gas-phase ion-pair formation e⁻ + nPrCOOH → CH3CH2CH2CO2⁺ (as loosely held pieces) + H⁻ + e⁻, parent molecule: butyric acid by ωB97M-V//ωB97X-D3(BJ) (remark: not checked against measurements) -> E_th (thermochemical, 0 K) 10.10 eV
gas-phase dissociative electron attachment e⁻ + Ir(allyl)(CO)2 → Ir(CO)2 + allyl⁻ by PBE0-D3(BJ)//ωB97X-D3(BJ) (remark: not checked against measurements) -> E_th (thermochemical, 0 K) 3.05 eV